First-principles data

Task: estimate the DFT-PBEsol result for a nanosheet of Cd<sub>2</sub>SbPO<sub>6</sub> (remark: doubtful: the cell and its end members may not have kept one structure).
Answer: enthalpy of mixing from the two-dimensional end members CdPO<sub>3</sub> and CdSbO<sub>3</sub> of the same structure type 20.90 meV atom⁻¹